Computed values

Q: What does r²SCAN+rVV10 give for Al(OH)2Cl·2H2O (C2/c)?
A: The phonon cutoff frequency is 3758 cm-1, the highest zone-center longitudinal optical phonon frequency is 3757 cm-1, the arithmetic mean of the phonon frequencies is 1027 cm-1, the Debye temperature Θ_D based on the mean phonon frequency ⟨ω⟩ is 1970 K, the maximum phonon gap is 1757 cm-1 and the E_ZPE is 191.0 meV per atom.

Task: estimate the r2SCAN meta-GGA result for DyPS4 (I41/acd) (calculated at 300 K).
Answer: third-order force as a percentage of the second-order force for classical thermal displacements 16, Γ_4ph as a percentage of Γ_total for heat-carrying phonons 6 and 100 × κ_C/(κ_P + κ_C) 18

Task: estimate the r2SCAN meta-GGA result for SrMgSi2 (Pnma).
Answer: F_vib including zero-point energy at 50 K 39 meV per atom, F_vib including zero-point energy at 100 K 36 meV per atom, F_vib including zero-point energy at 200 K 21 meV per atom, F_vib including zero-point energy at 298 K -4 meV per atom, F_vib including zero-point energy at 600 K -122 meV per atom and F_vib including zero-point energy at 1000 K -337 meV per atom

Task: estimate the r2SCAN meta-GGA result for TiTa5Ir2 (P-4m2).
Answer: SC gap 0.017 meV, London length λ_L 59 nm, SC coherence length (ξ) 3800 nm, γ (with electron-phonon mass enhancement) 14 mJ/(K² mol of formula units), total DOS at the Fermi level (both spins) 0.55 per eV per atom and plasma frequency 3.9 eV

Q: What does r2SCAN meta-GGA give for Zr4GaC2 (Cmcm)?
A: The room-temperature resistivity is 38.0 micro-ohm cm.

Q: What does r²SCAN with spin–orbit coupling give for holes in Bi3InO7 (C2221) (remark: The undoped crystal's own electrons and holes change the coefficient by 10 μV/K or more up to 10¹⁹ per cm³ at 300 K, up to 10²⁰ at 600 K and up to 10²¹ at 900 K, and the second set's often at heavier doping and lower temperature too. Those values, of which some even have their sign reversed, hang on the gap, and on giving electrons and holes the same relaxation time. r2SCAN usually makes a gap too narrow. HSE06 gives these bands a gap of 0.39 eV)?
A: The Seebeck coefficient (1e+18 cm⁻³ doping, 600 K) is -37 uV/K, the Seebeck coefficient (1e+19 cm⁻³ doping, 600 K) is -25 uV/K, the Seebeck coefficient (1e+20 cm⁻³ doping, 600 K) is 95 uV/K and the Seebeck coefficient (1e+21 cm⁻³ doping, 600 K) is 188 uV/K.

Q: What does HSE06 with spin–orbit coupling give for p-type carriers in Bi8Te9 (R-3m)?
A: The Seebeck coefficient (1e+18 cm⁻³ doping, 900 K) is -40 uV/K, the Seebeck coefficient (1e+19 cm⁻³ doping, 900 K) is -37 uV/K, the Seebeck coefficient (1e+20 cm⁻³ doping, 900 K) is -14 uV/K and the Seebeck coefficient (1e+21 cm⁻³ doping, 900 K) is 52 uV/K.

Q: What does r2SCAN meta-GGA give for beta-Al2TiO5 (Cmcm)?
A: The thermal expansion coefficient along the a axis at 300 K is -5.7 10⁻⁶/K, the thermal expansion coefficient along the b axis at 300 K is 8.2 10⁻⁶/K and the c-axis CTE at 300 K is 18.3 10⁻⁶/K.
As measured, it has a linear thermal expansion coefficient of 1 10⁻⁶/K (ceramic, 298 to 1473 K, polycrystalline average) and a linear thermal expansion coefficient of 11.5 10⁻⁶/K (single crystal, along c).

Q: What does r2SCAN meta-GGA give for perovskite NdScO3 (calculated at 300 K)?
A: The κ_L along a in a single 100 nm grain is 3.0 W m-1 K-1, the intragrain lattice thermal conductivity along b for a grain size of 100 nm is 3.2 W m-1 K-1 and the phonon thermal conductivity in the c direction inside one 100 nm grain is 3.3 W m-1 K-1.

Task: estimate the r²SCAN with spin–orbit coupling result for CaMgIn4S8 (R3m) (remark: The undoped crystal's own electrons and holes change the coefficient by 10 μV/K or more up to 10¹⁸ per cm³ at 900 K, and the second set's often at heavier doping and lower temperature too. Those values hang on the gap, and on giving electrons and holes the same relaxation time. r2SCAN usually makes a gap too narrow. HSE06 gives these bands a gap of 1.52 eV).
Answer: S (undoped, 600 K) -828 uV/K and S (undoped, 900 K) -546 uV/K

Q: What does r2SCAN meta-GGA give for SrMnN2 (P21/c) (calculated at 300 K)?
A: The cutoff frequency for 50% of the phonon heat transport in 100 nm grains is 65 cm-1 and the cutoff frequency for 90% of the phonon heat transport in 100 nm grains is 224 cm-1.

Task: estimate the r²SCAN+rVV10 result for PdB2S4O16 (P-1).
Answer: phonon cutoff frequency 1419 cm-1, highest zone-center longitudinal optical phonon frequency 1417 cm-1, arithmetic mean of the phonon frequencies 583 cm-1, Debye temperature Θ_D based on the mean phonon frequency ⟨ω⟩ 1118 K, maximum phonon gap 166 cm-1 and E_ZPE 108.4 meV per atom

Task: estimate the HSE06 with spin–orbit coupling result for p-type carriers in BaSr2As4 (Fdd2).
Answer: Seebeck coefficient (1e+18 cm⁻³ doping, 600 K) 710 uV/K, Seebeck coefficient (1e+19 cm⁻³ doping, 600 K) 511 uV/K, Seebeck coefficient (1e+20 cm⁻³ doping, 600 K) 314 uV/K and Seebeck coefficient (1e+21 cm⁻³ doping, 600 K) 127 uV/K

Q: What does r²SCAN+rVV10 give for MgMnGa4Se8 (P-4)?
A: The F_vib including zero-point energy at 50 K is 30 meV per atom, the F_vib including zero-point energy at 100 K is 25 meV per atom, the F_vib including zero-point energy at 200 K is 5 meV per atom, the F_vib including zero-point energy at 298 K is -27 meV per atom, the F_vib including zero-point energy at 600 K is -167 meV per atom and the F_vib including zero-point energy at 1000 K is -411 meV per atom.

Task: estimate the r2SCAN meta-GGA result for L21 Co2CrGa.
Answer: phonon cutoff frequency 300 cm-1, arithmetic mean of the phonon frequencies 212 cm-1, Debye temperature Θ_D based on the mean phonon frequency ⟨ω⟩ 407 K, maximum phonon gap 0 cm-1, E_ZPE 39.4 meV per atom and specific heat c_v at 298 K 0.380 kJ/(kg K)

Q: What does r2SCAN meta-GGA give for DyNi4Cd (F-43m)?
A: The average Dy vibrational frequency ω_av is 119 cm-1, the average Ni vibrational frequency ω_av is 184 cm-1 and the average Cd vibrational frequency ω_av is 119 cm-1.

Q: What does r2SCAN meta-GGA give for Sr2VN3 (C2/c)?
A: The r.m.s. amplitude of vibration of strontium parallel to the a axis at 298 K is 0.103 Å, the square root of the b-axis mean-square displacement of Sr at 298 K is 0.083 Å, the u_rms,∥c(Sr, 298 K) is 0.078 Å, the r.m.s. amplitude of vibration of vanadium parallel to the a axis at 298 K is 0.066 Å, the square root of the b-axis mean-square displacement of V at 298 K is 0.069 Å and the u_rms,∥c(V, 298 K) is 0.061 Å.

Q: What does r²SCAN+U give for Mn3(BO3)2 (Pnnm) (calculated at 300 K)?
A: The median free path ℓ of the phonons that carry heat is 21 nm, the median heat-carrier speed is 3.3 km s⁻¹ and the median heat-carrier lifetime is 5.4 ps.

Q: What does r2SCAN meta-GGA give for Pd25Ge9 (P-3) (at 300 K) (remark: metallic, and in good metals electrons carry most of the heat; the lattice part leaves out scattering by electrons, so may be too high)?
A: The lattice thermal conductivity is 0.78 W m-1 K-1, the phonon thermal conductivity of the isotopically pure crystal is 0.78 W m-1 K-1, the lattice thermal conductivity including grain-boundary scattering (100 nm grains) is 0.76 W m-1 K-1, the phonon thermal diffusivity D_ph is 0.29 mm²/s, the heat capacity at constant volume (C_v) is 2.67 MJ/(m³ K) and the heat-capacity-weighted anharmonic phonon linewidth as a percentage of frequency is 7.0.

Task: estimate the r2SCAN meta-GGA result for Ca2Mg2CuP3 (P63/mmc) (calculated at 300 K).
Answer: median free path ℓ of the phonons that carry heat 19 nm, median heat-carrier speed 2.9 km s⁻¹ and median heat-carrier lifetime 7.0 ps

Q: What does r2SCAN meta-GGA give for NaYP2S6 (P-1)?
A: The frequency ω of the strongest infrared-active mode is 604 cm-1, the highest infrared intensity among the vibrational modes is 958 km/mol, the IR intensity summed over all modes is 2989 km/mol and the highest polar longitudinal optical phonon frequency is 638 cm-1.

Task: estimate the r²SCAN with spin–orbit coupling result for electron transport in SnO(SO4) (C2/c).
Answer: Seebeck coefficient (1e+18 cm⁻³ doping, 300 K) -432 uV/K, Seebeck coefficient (1e+19 cm⁻³ doping, 300 K) -239 uV/K, Seebeck coefficient (1e+20 cm⁻³ doping, 300 K) -84 uV/K and Seebeck coefficient (1e+21 cm⁻³ doping, 300 K) -22 uV/K

Task: estimate the HSE06 hybrid DFT result for Ba3Mn2PtO9 (R-3m).
Answer: ε_∞ 5.26, refractive index (RI) 2.29, birefringence 0.365, normal-incidence reflectivity from ε_∞ 0.154 and optical polarizability 28.3 Å³ per formula unit

Task: estimate the r2SCAN meta-GGA result for YbAlO3 (Pnma) (at 600 K).
Answer: lattice thermal conductivity 5.0 W m-1 K-1, phonon thermal conductivity of the isotopically pure crystal 5.0 W m-1 K-1, lattice thermal conductivity including grain-boundary scattering (100 nm grains) 3.8 W m-1 K-1, phonon thermal diffusivity D_ph 1.3 mm²/s, heat capacity at constant volume (C_v) 3.81 MJ/(m³ K) and heat-capacity-weighted anharmonic phonon linewidth as a percentage of frequency 3.4